DFT results

formula  system  theory  remark  result
bare α-quartz SiO2(0001), dangling bonds closed as Si–O–Si bridges  etch step (*O)SiF3 + Cl2(g) → *OCl + SiClF3(g) (Cl2 breaking the last Si-O back bond; once the site has reacted with 3 HF), 1.44 nm² cell  RPBE//r²SCAN+rVV10  not checked against measurements  adsorption energy of the pre-reaction complex (negative if exothermic) 0.08 eV; energy of the separated products relative to the separated reactants 1.08 eV; energy change on forming the adsorbed products from the separated reactants 1.17 eV; desorption energy of the gas-phase product -0.09 eV
Si(110), with one H on each top Si atom  etch step H2O2(g) → H2O (near the surface, with no covalent bond to it) + O (on the site's own Si and its neighbour Si), with the surface's Si-Si (the named bond) parted (the first reaction of H2O2 near the Si-Si chain bond of (*Si)(*SiH)2SiH), 1.25 nm² cell  HSE06-D3(BJ)//r²SCAN+rVV10  not checked against measurements  adsorption energy of the pre-reaction complex (negative if exothermic) -0.16 eV; ΔE (separated reactants → product) -4.68 eV